Calculated properties

r2SCAN-D4//ωB97X-D3(BJ) run on O-loss channel forming S(O)H⁻ in DEA to gaseous HSO₂ (remark: not checked against measurements) finished: thermodynamic threshold (T = 0 K) = 2.93 eV
ωB97M-V//PBE0-D3(BJ) run on gas-phase reaction HfI2 → HfI + I (remark: not checked against measurements; spin-contaminated; spin-orbit coupling is treated only roughly) finished: DH_298 (bond dissociation enthalpy) = 362.8 kJ/mol, Gibbs free energy change of the reaction at 298 K and 1 bar = 324 kJ/mol, Gibbs free energy change of the reaction at 500 K and 1 bar = 296 kJ/mol, Gibbs free energy change of the reaction at 700 K and 1 bar = 268 kJ/mol
DFT-HSE06 run on w-Zn₀.₆₇Mg₀.₃₃O with 8.33% La and 4.17% compensating vacancies on the cation sublattice, fully relaxed Zn₂₆Mg₁₆La₄O₄₈ supercell, one special quasi-random structure (remark: not checked against measurements) finished: cell parameter a = 3.299 Å, c-axis length = 5.251 Å
DFT-PBEsol run on anatase TiO2 with 1 Si for Ti in 8 formula units, (101) film at -2% biaxial strain, space group Cm, the ideal anatase cell's axes, single domain at 0 K and fixed strain (remark: the same calculation in r2SCAN+rVV10 missed its lab check; r2SCAN+rVV10 missed a lab check of how strain shifts anatase's soft mode) finished: polarisation response to a 1 MV/cm field normal to the film, in the more polarisable sense = 3.98 μC/cm2, stored energy density U (E = 1 MV/cm, out of plane, softer polarity) = 1.99 J/cm³
DFT-HSE06 run on interstitial O in amorphous In-Ga-Zn oxide (In:Ga:Zn = 1:4:1), at a site where it rests at charge 0 as a peroxide ion, with O bonded to In at 2.17 Å, In at 2.23 Å, and O bonded to Ga at 1.93 Å, Ga at 2.02 Å (remark: a learned potential made the glass; not checked against measurements, and a related check on crystals missed; a single hole may be bound too weakly; one site in one model) finished: trap depth E_c − E_t (0/-) = 0.79 eV, trap depth E_c − E_t (-/2-) = 1.44 eV, acceptor ionization energy (0/-) = 2.08 eV, trap level E_t − E_v (-/2-) = 1.43 eV
r2SCAN+rVV10 with HSE06 band edges run on zinc-blende aluminum antimonide, tellurium atom occupying an antimony lattice site (Te_Sb), growth conditions chosen to minimise the dopant's formation energy, chemical potentials of -0.88 eV (Te) and -0.48 eV (Sb) referenced to the elements (remark: not checked against measurements) finished: formation energy at the VBM for charge state +1 = -0.49 eV, formation energy at the VBM for charge state -1 = 2.93 eV, formation energy for E_F in the middle of the band gap = 0.38 eV
DFT-HSE06 run on Ga dangling bond (backed by three N) with Ge in place of the Ga near the interface of Al2SiO5 on GaN(0001), depth 0.8 Å in the GaN, Ga-polar (0001) face against Al₂SiO₅, interface 1 (remark: one site in one model) finished: total spin magnetization in charge state +2 = 0.00 μ_B, nearest-neighbor distance of the Ge atom, to N, charge state +2 = 1.801 Å, intrinsic atomic orbital (IAO) partial charge of Ge in charge state +2 = 1.33 e
r2SCAN-D4//ωB97X-D3(BJ) run on W(OSiH₂OSiH₂OH)F₅···HF product complex formed from WF₆ and HOSiH₂OSiH₂OH in the gas phase, singlet; second reactant: a molecular model of a pair of neighbouring silanols; surface modeled: silica (remark: not checked against measurements) finished: H − H(separated reactants) at 298 K = -49.4 kJ/mol
r2SCAN-D4/SMD//B3LYP-D4 run on aqueous-phase Si–F scission of Si(OH)₃-F by the OH⁻ ion, microsolvated by 3 extra waters, 1 mol/L etchant, associative route (remark: this method missed its lab check) finished: overall free-energy barrier ΔG‡ (25 °C, largest climb from the reactants or any earlier minimum) = 44.8 kJ/mol, log₁₀(k_TST/s⁻¹) per bond (25 °C, [etchant] = 1 M) = 5.0
r2SCAN+rVV10 run on Si(111) slab whose topmost Si atoms each carry one H, reaction Si-H* + SiH3(NiPr2) → Si-SiH3* + HNiPr2 (ligand exchange on a hydrogen-ended surface), computational cell spanning 1.15 nm^2 finished: ΔZPE‡ relative to the adsorbed pre-reaction complex = 0.10 eV, zero-point energy correction to the transition-state energy relative to the separated reactants = 0.11 eV, ΔE_ZPE for reactant adsorption before reaction = 0.01 eV, change in zero-point energy from isolated reactants to isolated products = 0.06 eV
r2SCAN+rVV10 run on am-Al₂O₃ with a surface OH concentration of 7.2 per nm², surface O atom (bonded to H and 2 Al; donating an H bond to O; 2.5 Å below the adsorbate-free surface's top heavy atom) beside reacted SiHCl3 (split into Cl2H2OSi (with OH from the slab, with no bond to the surface) and Cl (on Al)), coverage 0.90 × 10¹⁴ cm⁻² (remark: one small patch, and a learned potential made the glass; the surface is metastable, as it has a lower form; other products may be lower) finished: O–H bond length = 1.01 Å, shortest O–Al bond length = 1.77 Å, max. O-Al bond distance = 1.79 Å, H···O hydrogen-bond length (as donor) = 1.66 Å
DFT-PBEsol run on Cl at the coincidence interface of Mo(110) with β-Si3N4(0001), one solute atom per 1.05 nm², matched at 15:2 surface cells, rotated by 19.5°, Si3N4 strained by 3.6% and 1.5% (remark: the same calculation in r2SCAN missed its lab check; an idealized interface, with no sites tried inside the Si3N4; the fracture surfaces are metastable; includes a transfer of charge that parted faces wouldn't have) finished: Rice-Wang embrittlement energy per solute atom, signed negative for embrittlers and positive for cohesion enhancers, solute ending up on the Si₃N₄ fracture surface = -2.55 eV
DFT-r2SCAN run on rutile (titanium dioxide), copper interstitial (Cuᵢ) (remark: the spin is unsure; a lower state may be missing) finished: unpaired electron number in the q = +2 state = 1, unpaired electron number in the q = +1 state = 0.0, unpaired electron number in the q = 0 state = 1, local magnetic moment on the Cu atom in charge state +2, within its PAW sphere = 0.59 μ_B
scalar-relativistic MP2 run on single gas-phase pair of neutral S and Sb atoms, lowest state found, head-on (180° c.m. scattering), c.m. energies (remark: not checked against measurements) finished: distance of closest approach r_0 at E = 1 eV = 1.772 Å, distance of closest approach r_0 at E = 3 eV = 1.707 Å, distance of closest approach r_0 at E = 10 eV = 1.568 Å, distance of closest approach r_0 at E = 30 eV = 1.364 Å, distance of closest approach r_0 at E = 100 eV = 1.074 Å, distance of closest approach r_0 at E = 300 eV = 0.816 Å
detailed balance with unit sticking on RPBE//rev-vdW-DF2 run on SiH₂Cl₂/RuSi(110) (CsCl-type, Ru/Si-terminated) (remark: the same calculation in rev-vdW-DF2 missed its lab check on binding energies; some starts fell apart, so it may be short-lived) finished: log10(k_d/s⁻¹) for desorption at 200 °C = 8.6, log10(k_d/s⁻¹) for desorption at 300 °C = 10.0, log10(k_d/s⁻¹) for desorption at 400 °C = 10.9
HSE06 on r2SCAN geometries run on a-InGaZnO₄ (cooling rate 3 K/ps), Zn atom (with a share of the trapped electrons; neighbours O at 1.98, 1.99 and 2.05 Å; nearest metal Ga at 2.51 Å; 1.45 Å from the defect) at an O vacancy (charge 0; the missing O was bonded to 2 Ga and 1 Zn; nearest metals Ga at 1.4 Å, Zn at 1.4 Å, Ga at 2.1 Å, Zn at 3.5 Å and Zn at 3.6 Å) (remark: such values missed their lab check; a learned potential made the glass) finished: ⁶⁷Zn quadrupolar coupling constant C_Q = -13.2 MHz, electric field gradient asymmetry parameter = 0.54
LAK ΔSCF on r2SCAN geometries run on non-crystalline Ga-Zn oxide of metal composition Ga:Zn = 1:5, O atom (neighbours Zn at 1.87 Å (which has 4 O), Zn at 1.88 Å (3 O), Zn at 1.94 Å (4 O); 2.78 Å from the defect) at interstitial H (charge -1; as H on metal; nearest metals Zn at 1.6 Å, Zn at 1.8 Å, Zn at 1.9 Å, Zn at 3.3 Å and Zn at 3.4 Å) (remark: not checked against measurements; a learned potential made the glass; usually not the lowest form at this charge; without the cell's charged background, about 0.2 eV higher per unit of positive charge) finished: O 1s chemical shift in binding energy, referenced to the average of all O sites in the defect-free film = -0.52 eV
scalar-relativistic r2SCAN run on an isolated pair of neutral Sn and Tl atoms, lowest electronic state found finished: HOMO energy at 0.9 Å = -1.61 eV, HOMO energy at 1 Å = -2.81 eV, HOMO energy at 1.1 Å = -5.97 eV, HOMO energy at 1.2 Å = -6.04 eV, HOMO energy at 1.3 Å = -5.71 eV, HOMO energy at 1.4 Å = -5.38 eV
RPBE run on a single Ru adatom on Cu(111) with a quarter monolayer of S (remark: the same calculation in r2SCAN+rVV10 missed its lab check on metal adatoms; functionals disagree on its spin; the added element's arrangement is assumed) finished: adsorption energy relative to the free atom (negative = bound) = -4.535 eV
scalar-relativistic ωB97M-V run on single gas-phase pair of neutral Ca and Ti atoms, lowest-energy electronic solution found, vs. two non-interacting atoms (remark: not checked against measurements) finished: pair interaction energy at an interatomic distance of 0.5 Å = 905.0 eV, pair interaction energy at an interatomic distance of 0.6 Å = 535.9 eV, pair interaction energy at an interatomic distance of 0.7 Å = 318.7 eV, pair interaction energy at an interatomic distance of 0.8 Å = 190.1 eV, pair interaction energy at an interatomic distance of 0.9 Å = 120.4 eV, pair interaction energy at an interatomic distance of 1 Å = 80.69 eV
HSE06 on r2SCAN geometries run on amorphous phase of In-Ga-Zn-O with 1:2:1 cation stoichiometry, O atom (bonded to 2 In and 1 Ga; 2.96 Å from the defect) at an O vacancy (charge 0; the missing O was bonded to 3 In and 1 Ga; nearest metals In at 1.3 Å, Ga at 2.0 Å, In at 2.4 Å, In at 2.5 Å and Zn at 3.1 Å) (remark: such values missed their lab check; a learned potential made the glass) finished: ¹⁷O quadrupole coupling C_Q (eQV_zz/h) = 6.00 MHz
ωB97X-D3(BJ) run on gaseous Ru(N2)⁻, doublet, anion of: (dinitrogen)ruthenium finished: ZPE = 0.208 eV
PBE0-D3(BJ)//ωB97M-V run on gas-phase reaction WBr4 + H2 → WHBr3 + HBr (remark: not checked against measurements; the saddle lies below the separated products; oxidative addition wasn't searched) finished: enthalpy of activation at 298 K (one step, relative to separated reactants) = 100.1 kJ/mol
r2SCAN+rVV10 run on indium-doped wurtzite Al₀.₆₇Sc₀.₃₃N (16.7% of cation sites), fully relaxed, single Al₂₄Sc₁₆In₈N₄₈ SQS, single domain (remark: not checked against measurements) finished: elastic constant C11 = 283 GPa, elastic constant C12 = 143 GPa, elastic constant C13 = 127 GPa, elastic constant C33 = 206 GPa, elastic constant C44 = 88 GPa